SiHOC(CH3)(CHC(CH3)(O)) on the Si-terminated PtSi(011) surface (b < a < c) by rev-vdW-DF2 => d(O–Si) in the adsorbate 1.67 Å, d(Si–H) in the adsorbate 1.49 Å